Calculated properties

crystal & case & method & remark & result \\
\hline
otherwise H-covered Si(001)-2×1 & band of the Ge-H stretch of GeH bonded to Ge and two Si (one mode per cell) at the reacting site after the step AsH3(g) → AsH2* + H* (at the two atoms of one dimer (bare Ge and bare Ge)), 2.4 nm² cell & r2SCAN+rVV10 & the product may have lower forms & ν̃_harm 2062 1/cm; Morse estimate of the anharmonic vibrational wave number 1981 1/cm; harmonic wavenumber ν̃ of the deuterated analogue (D instead of H) 1468 1/cm \\
(101)-oriented alpha-cristobalite SiO$_{2}$ with 4.9 Q3 Si-OH surface sites per nm² & loss peak (mostly the O-H stretch of OH bonded to Hf; the higher in wavenumber of 2 such) in the infrared difference spectrum (after less before, reacting groups only, field normal to the surface, 20 cm-1 line width) of the step Hf-O-H* + ZrCl4 → Hf-O-ZrCl3* + HCl (earlier: HfCl4 binds at O-H and loses Cl as HCl, then H2O replaces the grafted group's Cl with OH, releasing HCl (three times)), cell area 1.6 nm² & r2SCAN+rVV10 & such values missed their lab check in r2SCAN+rVV10; the product may have lower forms & ν̃_harm 3928 1/cm \\